Ag adatom on Cu(100)
functional: r2SCAN+rVV10
d_min(adatom–Cu) at the saddle point of the lowest-energy hopping path: 2.47 Å
height above the topmost atom of the clean surface at the saddle point of the lowest-barrier hop: 2.04 Å
Bader charge at the saddle point of the lowest-barrier hop: -0.01 e
unsigned Hirshfeld spin moment of the adatom in the transition state for the easiest hop: 0.00 μ_B